Simulation summary

wurtzite GaN (space group P63mc), In_Ga-Mn_Ga, charge 0, spin 2, about Cs symmetry, nucleus: Ga with 4 N at 1.93 to 1.96 Å, 3.23 Å from the atom with the most spin, mean of 2 alike | PBEsol on HSE06 geometries (remark: the isotropic part lacks core polarization) | A_iso(⁶⁹Ga): 23.1 MHz | axial hyperfine coupling constant b of ⁶⁹Ga (with A∥ = a + 2b): 1.64 MHz
beta-Ga2O3, Ca_Ga-Zn_Ga, charge -1, spin 1/2, on the Ga site with 4 O at a mean 1.84 Å and the Ga site with 6 O at a mean 2.00 Å, about C1 symmetry, nucleus: Ga with 4 O at 1.83 to 1.87 Å, 3.43 Å from the atom with the most spin | DD-PBE0 on HSE06 geometries (remark: the isotropic part lacks core polarization) | A_iso(⁶⁹Ga): -14.3 MHz | axial hyperfine coupling constant b of ⁶⁹Ga (with A∥ = a + 2b): 0.33 MHz